First-principles data

We ran DFT-PBEsol on BaCa<sub>4</sub>Te<sub>3</sub>Se<sub>2</sub> (space group Cm) (+1.2% biaxial strain parallel to (010)) and found that its hole mass (harmonic mean over directions) is 0.357 m_e, its energy relative to the unstrained cell is 2.160 meV/atom and its mean in-plane stress, positive in tension is 0.923 GPa.

We ran DFT-PBEsol on In<sub>8</sub>P<sub>7</sub>Sb (space group P-4m2) (remark: doubtful: the gap is so narrow that the bands may be inverted) and found that its hole mass (harmonic mean over directions) is 0.070 m_e.

When Li<sub>3</sub>AcAs<sub>2</sub> (space group P-3m1) is calculated with DFT-r2SCAN, the hole mass (harmonic mean over directions) is 0.388 m_e.

We ran LAK on ScAl<sub>2</sub>GaN<sub>4</sub> (space group Cmmm) and found that its hole mass (harmonic mean over directions) is 0.615 m_e.